| crystal | space group | theory | energy of mixing from CsRbZrF6 and KRbZrF6 in the P-3m1 structure [meV/atom] |
|---|---|---|---|
| CsKRb2Zr2F12 | P3m1, #156 | r2SCAN | 2.172 |